compound & space group & method & result \\
\hline
Ca6AuN3Br2 & P-3m1 & r2SCAN shifted to the HSE06 gap & static refractive index n(0) 2.48; ε_inf 6.15; index of refraction at 589 nm 2.96; long-wavelength birefringence 0.025; birefringence value (Δn) at λ = 589 nm 0.337; photon energy at which the direct absorption coefficient reaches 1 μm⁻¹ 1.74 eV \\
NiPd3Pt12 & P4/mmm & r2SCAN+SOC & Ni orbital moment for magnetization along the c axis -0.018 μB; m_orb(Ni) for M ∥ a -0.033 μB \\
monoclinic C3H10NI & P2_1/m & r2SCAN+rVV10 & enthalpy of formation -0.24 eV per atom \\
cubic PuCrRa2O6 & Fm-3m & r2SCAN+U shifted to the HSE06 gap & static refractive index n(0) 2.20; ε_inf 4.84; index of refraction at 589 nm 2.28; photon energy at which the direct absorption coefficient reaches 1 μm⁻¹ 3.08 eV; calculated absorption onset energy minus bandgap 0.62 eV; photon energy at which the direct absorption coefficient reaches 10 μm⁻¹ 3.67 eV \\
tetragonal NiLaSb2 & I4/mmm & r²SCAN & ωp 3.67 eV; root-mean-square Fermi velocity 4.40 ×10⁵ m/s; ρ·λ 18.5 ×10⁻¹⁶ Ω m²; ωp,min 1.83 eV; Drude plasma energy (maximum over directions) 4.31 eV; ρλ product along the best axis 13.8 ×10⁻¹⁶ Ω m² \\
monoclinic Sn4In2Mg3 & C2/m & r²SCAN & spectral width of the indefinite-permittivity range 0.00 eV; mean imaginary part of the interband dielectric function from 800 to 2500 nm 92 \\
monoclinic K6BrF5 & C2/m & r²SCAN & enthalpy of formation -2.71 eV per atom \\
Ca2Si & Fm-3m & r²SCAN & mean atoms-in-molecules (AIM) charge on Ca 1.34 e; mean atoms-in-molecules (AIM) charge on Si -2.68 e \\
triclinic NbAgS4 & P1 & r²SCAN & 45 component of the elastic stiffness tensor in Voigt notation 2.2 GPa; 46 component of the elastic stiffness tensor in Voigt notation -2.5 GPa; 56 component of the elastic stiffness tensor in Voigt notation 0.9 GPa \\
rhombohedral BiPd6Ba2As & R-3m & r²SCAN & mean imaginary part of the interband dielectric function from 800 to 2500 nm 21 \\
monoclinic InPd2Ca8 & C2/m & r²SCAN & real part of the dielectric function at 633 nm -8.4; imaginary permittivity ε″ at 633 nm 9.0 \\
tetragonal Bi3La4Sr2N2 & I4/mmm & r2SCAN+rVV10 & spectral width of the indefinite-permittivity range 0.31 eV; mean imaginary part of the interband dielectric function from 800 to 2500 nm 3.1 \\
monoclinic PtMnLi2O6 & C2 & r²SCAN & atomic volume 10.4 Å³ per atom \\
monoclinic Ag3CuBa6 & P2_1/m & r²SCAN & shortest Cu–Ag bond length 2.81 Å; shortest Ag–Ag bond length 2.83 Å; shortest Ba–Cu bond length 3.31 Å; shortest Ba–Ag bond length 3.37 Å \\
orthorhombic Zn2Cu2Ca3Si4 & Immm & r²SCAN & 3d-projected local density of states at the Fermi level per eV per calcium atom 0.27; 3d-projected local density of states at the Fermi level per eV per copper atom 0.10; 3d-projected local density of states at the Fermi level per eV per zinc atom 0.015; 3p-projected local density of states at the Fermi level per eV per silicon atom 0.43 \\
hexagonal In3Rh2Nb3 & P-62m & r²SCAN & bulk modulus B0 161 GPa \\